We ran PBEsol (partly with r²SCAN force constants) + T-matrix and Boltzmann transport on Sn on C's site in 4H-SiC (P63mc) (4H polytype, hexagonal (h) C site, neutral, averaged over directions) (remark: the same calculation in r2SCAN missed its lab check; from a small supercell, whose images affect the defect strongly) and found that its phononic thermal conductivity at 300 K with 1 × 10¹⁷ defects per cubic centimeter is 419 W m⁻¹ K⁻¹, its lattice thermal conductivity at 300 K for a defect concentration of 1 × 10¹⁸ cm⁻³ is 383 W m⁻¹ K⁻¹, its phononic thermal conductivity at 300 K with 1 × 10¹⁹ defects per cubic centimetre is 288 W m⁻¹ K⁻¹ and its lattice thermal conductivity at 300 K for a defect concentration of 1 × 10²⁰ cm⁻³ is 137 W m⁻¹ K⁻¹. We ran r²SCAN + T-matrix and Boltzmann transport on interstitial Ta in wurtzite AlN (P63mc) (charge +5, no free-carrier scattering, averaged over directions) (remark: this method missed its lab check on dopants that give free carriers; the defect's scattering is probably a little low) and found that its phononic thermal conductivity at 300 K with 1 × 10¹⁷ defects per cubic centimeter is 341 W m⁻¹ K⁻¹, its lattice thermal conductivity at 300 K for a defect concentration of 1 × 10¹⁸ cm⁻³ is 316 W m⁻¹ K⁻¹, its phononic thermal conductivity at 300 K with 1 × 10¹⁹ defects per cubic centimetre is 212 W m⁻¹ K⁻¹ and its lattice thermal conductivity at 300 K for a defect concentration of 1 × 10²⁰ cm⁻³ is 71.1 W m⁻¹ K⁻¹. When the point defect P_O in periclase (magnesium monoxide) (-1 charge state, 1 × 10²⁰ defects per cm³, excluding phonon scattering by free carriers) is calculated with PBEsol (partly with r²SCAN force constants) + T-matrix and Boltzmann transport (remark: the same calculation in r2SCAN missed its lab check on dopants that give free carriers), the lattice thermal conductivity at 300 K with defect scattering from the mass difference only is 51.6 W m⁻¹ K⁻¹. We ran r²SCAN + T-matrix and Boltzmann transport on Pd on C's site in C (Fd-3m) (charge -1, 3 unpaired electrons, no free-carrier scattering) (remark: this method missed its lab check on dopants that give free carriers; leaves out scattering by the defect's spin or reorientation) and found that its phononic thermal conductivity at 300 K with 1 × 10¹⁷ defects per cubic centimeter is 2310 W m⁻¹ K⁻¹, its lattice thermal conductivity at 300 K for a defect concentration of 1 × 10¹⁸ cm⁻³ is 2160 W m⁻¹ K⁻¹, its phononic thermal conductivity at 300 K with 1 × 10¹⁹ defects per cubic centimetre is 1510 W m⁻¹ K⁻¹ and its lattice thermal conductivity at 300 K for a defect concentration of 1 × 10²⁰ cm⁻³ is 501 W m⁻¹ K⁻¹. We ran r²SCAN + T-matrix and Boltzmann transport on Ba on Al's site in α-Al2O3 (R-3c) (charge -1, Ba relaxed off the site, no free-carrier scattering, 1e20 defects/cm³, averaged over directions) (remark: this method missed its lab check on dopants that give free carriers; the defect's scattering is probably a little low) and found that its LTC at 300 K with a 20 nm boundary MFP is 9.97 W m⁻¹ K⁻¹, its LTC at 300 K with a 100 nm boundary MFP is 14.9 W m⁻¹ K⁻¹ and its LTC at 300 K with a 1000 nm boundary MFP is 21.1 W m⁻¹ K⁻¹. We ran HSE06 (partly with r²SCAN force constants) + T-matrix and Boltzmann transport on the point defect In_Ga in α-gallium sesquioxide (neutral charge state, defect density 1×10²⁰ cm⁻³) (remark: the same calculation in r2SCAN missed its lab check) and found that its 300 K lattice thermal conductivity k_⊥c is 13.7 W m⁻¹ K⁻¹ and its lattice thermal conductivity along the c axis at 300 K is 14.8 W m⁻¹ K⁻¹. When zinc-blende GeSi (F-43m) (ordered model) is calculated with HSE06 (partly with r²SCAN force constants) + Boltzmann transport (3- and 4-phonon scattering) (remark: not checked against measurements; the real, disordered material conducts heat much less well), the phonon thermal conductivity of the isotopically pure crystal at 300 K is 205 W m⁻¹ K⁻¹. When the point defect Si_N in zincblende boron nitride (defect charge +2, spin moment 3 μ_B, concentration 1·10²⁰ cm⁻³, neglecting scattering by free electrons and holes) is calculated with PBEsol (partly with r²SCAN force constants) + T-matrix and Boltzmann transport (remark: the same calculation in r2SCAN missed its lab check on dopants that give free carriers; the defect's scattering is probably a little low; leaves out scattering by the defect's spin or reorientation; from a small supercell, whose images affect the defect strongly), the LTC at 300 K with a 20 nm boundary MFP is 55.3 W m⁻¹ K⁻¹, the LTC at 300 K with a 100 nm boundary MFP is 132 W m⁻¹ K⁻¹ and the LTC at 300 K with a 1000 nm boundary MFP is 251 W m⁻¹ K⁻¹. We ran PBEsol (partly with r²SCAN force constants) + T-matrix and Boltzmann transport on the point defect Sb_B in c-boron monoarsenide (+1 charge state with 1 unpaired e⁻, excluding scattering by free carriers) (remark: the same calculation in r2SCAN missed its lab check on dopants that give free carriers; leaves out scattering by the defect's spin or reorientation; rough, as it's largely extrapolated to long waves; from a small supercell, whose images affect the defect strongly) and found that its lattice thermal conductivity (LTC) with 1 × 10^21 defects/cm^3 at T = 300 K is 28.3 W m⁻¹ K⁻¹. When the point defect Ni_i in zincblende indium monophosphide (neutral charge state, defect density 1×10²⁰ cm⁻³) is calculated with PBEsol (partly with r²SCAN force constants) + T-matrix and Boltzmann transport (remark: the same calculation in r2SCAN missed its lab check), the κ_lat at 300 K with defect-induced IFC changes alone (defect mass set to zero) is 24.7 W m⁻¹ K⁻¹. We ran r²SCAN + T-matrix and Boltzmann transport on the O vacancy in IGZO (#160) (ordered configuration, O site (1 Zn, 3 In neighbors), charge state q = 0, n_def = 1 × 10²⁰ cm⁻³) (remark: this method missed its lab check; the real, disordered material conducts heat much less well; a lower structure may have been missed; this charge state may not be the stable one) and found that its 300 K lattice thermal conductivity k_⊥c is 18.9 W m⁻¹ K⁻¹ and its lattice thermal conductivity along the c axis at 300 K is 14.1 W m⁻¹ K⁻¹. We ran HSE06 (partly with r²SCAN force constants) + T-matrix and Boltzmann transport on the point defect Cu_i in wurtzite gallium mononitride (#186) (q = +1, without phonon-carrier scattering, orientational average) (remark: the same calculation in r2SCAN missed its lab check on dopants that give free carriers; the defect's scattering is probably a little low) and found that its phononic thermal conductivity at 300 K with 1 × 10¹⁷ defects per cubic centimeter is 238 W m⁻¹ K⁻¹, its lattice thermal conductivity at 300 K for a defect concentration of 1 × 10¹⁸ cm⁻³ is 233 W m⁻¹ K⁻¹, its phononic thermal conductivity at 300 K with 1 × 10¹⁹ defects per cubic centimetre is 200 W m⁻¹ K⁻¹, its lattice thermal conductivity at 300 K for a defect concentration of 1 × 10²⁰ cm⁻³ is 112 W m⁻¹ K⁻¹ and its lattice thermal conductivity (LTC) with 1 × 10^21 defects/cm^3 at T = 300 K is 44.7 W m⁻¹ K⁻¹.